Crystal, Symmetry, Method, Remark, Enthalpy of formation [eV atom⁻¹], experimental value
rock salt lanthanum monosulphide, -, DFT-PBE, -, -2.17, formation enthalpy = -456 kJ/mol (298 K)
Au3Bi2, P-3m1, DFT-PBE, -, 0.02, -
Ga3Ni3P4Cl4, Imm2, DFT-PBEsol, doubtful: it includes the strain energy of another functional's geometry, -0.41, -
Li3TaO4 (trilithium tantalate), I4/mmm, SevenNet-0 (machine-learned potential), -, -2.48, -
SiO2 (silicon(IV) oxide), Ama2, DFT (r2SCAN), -, -3.05, SiO2 (phase not stated): formation enthalpy = -911 kJ/mol
Al6S7, P2_1/m, DFT (LDA), doubtful: it includes the strain energy of another functional's geometry, -1.00, -
Na2VF6, P-3m1, PBE+D3(BJ), -, -2.82, -
Co3NiCu2, Cm, DFT-PBE, -, 0.07, -
CdZr2NiIn, Cmmm, PET-OMat-S (machine-learned potential), -, -0.31, -
AuCrO2, C2/m, DFT-PBEsol, -, -1.32, -
wurtzite cuprous iodide, P6_3mc, PBE+D3(BJ), -, -0.28, "CuI (marshite, F-43m): formation enthalpy = -67.8 kJ/mol (298 K)"
AuGaAlSb3, Imm2, DFT-PBEsol, -, 0.01, -